{"compound": "Fe3Ir", "space_group": "Fm-3m", "system": "Mn substituting for Fe (next to 8 Fe), 1 in 24", "method": "r2SCAN meta-GGA", "density of states within about 0.4 eV of the Fermi energy [states/eV per atom]": 0.479, "spin polarisation in the vicinity of the Fermi level [%]": -32.33, "cell spin magnetic moment [μB]": 77.4, "maximum site-projected spin moment [μB]": 3.634}
{"compound": "Sc3ZnO", "space_group": "Pm-3m", "system": "F substituting for O, 1 in 7", "method": "DFT (PBEsol)", "density of states within about 0.4 eV of the Fermi energy [states/eV per atom]": 0.494}
{"compound": "CuNi3O", "space_group": "Pm-3m", "method": "LDA+U", "density of states within about 0.4 eV of the Fermi energy [states/eV per atom]": 0.550}
{"compound": "1T-vanadium disulfide", "method": "BEEF-vdW", "density of states within about 0.4 eV of the Fermi energy [states/eV per atom]": 0.631, "spin polarisation in the vicinity of the Fermi level [%]": 18.54, "maximum site-projected spin moment [μB]": 0.707}
{"compound": "FeMn3Hf2", "space_group": "R-3m", "system": "neutral Mn-on-Fe antisite, 24-atom cell", "method": "HSE06 hybrid DFT", "remark": "doubtful: the average over energy may be far from the value at the Fermi level itself, and can even change the other way", "density of states within about 0.4 eV of the Fermi energy [states/eV per atom]": 0.364}
{"compound": "OsRuRh8", "space_group": "P2/m", "method": "TM", "density of states within about 0.4 eV of the Fermi energy [states/eV per atom]": 1.204}
{"compound": "Co5Ti3B2", "space_group": "P4/mbm", "system": "neutral Co-on-B antisite, 40-atom cell", "method": "HISS", "density of states within about 0.4 eV of the Fermi energy [states/eV per atom]": 0.234}
{"compound": "In5CoLa", "space_group": "P4/mmm", "method": "HSEsol", "density of states within about 0.4 eV of the Fermi energy [states/eV per atom]": 0.347}
{"compound": "InSnSb", "space_group": "P63mc", "system": "Mg substituting for In, 25% Mg", "method": "r²SCAN+SOC", "density of states within about 0.4 eV of the Fermi energy [states/eV per atom]": 0.343}
{"compound": "Sc2ZnAl3", "space_group": "Pmm2", "system": "neutral Sc vacancy (next to 10 Al, 2 Sc and 2 Zn), 36-atom cell", "method": "TM", "density of states within about 0.4 eV of the Fermi energy [states/eV per atom]": 0.526}
{"compound": "Ni2HfSi2", "space_group": "I4/mmm", "system": "substitutional Pb impurity at the Ni site, 10% Pb", "method": "rVV10", "density of states within about 0.4 eV of the Fermi energy [states/eV per atom]": 0.412}
{"compound": "TiPt8", "space_group": "I4/mmm", "system": "Li substituting for Pt (next to 11 Pt and 1 Ti), 12.5% Li", "method": "HSE12s", "density of states within about 0.4 eV of the Fermi energy [states/eV per atom]": 0.401}
{"compound": "Bi2Sn4Cu5Au", "space_group": "P3m1", "system": "substitutional Sb impurity at the Bi site (next to 6 Cu), 1 in 6", "method": "HSE06 hybrid DFT", "density of states within about 0.4 eV of the Fermi energy [states/eV per atom]": 0.349}
{"compound": "Ta3Hf4C7", "space_group": "C2/m", "method": "DFT (PBEsol)", "density of states within about 0.4 eV of the Fermi energy [states/eV per atom]": 0.244}
{"compound": "ordered ZrBr2.5Cl0.5", "space_group": "Amm2", "system": "substitutional Ti impurity at the Zr site, 1 in 8", "method": "rVV10", "remark": "doubtful: the moment doesn't fit the electron count, so bands are partly filled on this k-mesh", "density of states within about 0.4 eV of the Fermi energy [states/eV per atom]": 0.536, "spin polarisation in the vicinity of the Fermi level [%]": 11.62, "cell spin magnetic moment [μB]": 0.825, "maximum site-projected spin moment [μB]": 0.685}
{"compound": "pentacopper silicide", "space_group": "Cm", "system": "substitutional Al impurity at the Si site, 1 in 6", "method": "HSE06 hybrid DFT", "density of states within about 0.4 eV of the Fermi energy [states/eV per atom]": 0.222}
{"compound": "AlPdMg5", "space_group": "P4/mmm", "system": "substitutional Cu impurity at the Mg site (14-fold site), 1 in 20", "method": "r²SCAN+rVV10", "density of states within about 0.4 eV of the Fermi energy [states/eV per atom]": 0.328}
{"compound": "In4CoFe3Ti8", "space_group": "P1", "method": "HSE06 hybrid DFT", "density of states within about 0.4 eV of the Fermi energy [states/eV per atom]": 0.530}
{"compound": "AgPt7", "space_group": "Fm-3m", "method": "HISS", "density of states within about 0.4 eV of the Fermi energy [states/eV per atom]": 0.827}
{"compound": "Ba2IrGaN", "space_group": "P4/mmm", "system": "O substituting for N, 12.5% O", "method": "optB88-vdW", "remark": "doubtful: the cells may differ in a second way, such as a distortion that only some of them made, so their differences needn't come from the stated change", "density of states within about 0.4 eV of the Fermi energy [states/eV per atom]": 0.565}
{"compound": "AlPdPt6", "space_group": "P4/mmm", "method": "r2SCAN meta-GGA", "density of states within about 0.4 eV of the Fermi energy [states/eV per atom]": 0.879}
{"compound": "BiHgAs", "space_group": "P3m1", "method": "HSE06 hybrid DFT", "density of states within about 0.4 eV of the Fermi energy [states/eV per atom]": 0.207}
{"compound": "NbTiHf3N5", "space_group": "R3m", "system": "neutral vacancy on the Nb sublattice, 40-atom cell", "method": "DFT (PBEsol)", "density of states within about 0.4 eV of the Fermi energy [states/eV per atom]": 0.328}
{"compound": "PdYCa2Sr", "space_group": "P2/m", "method": "HSE06 hybrid DFT", "density of states within about 0.4 eV of the Fermi energy [states/eV per atom]": 0.731}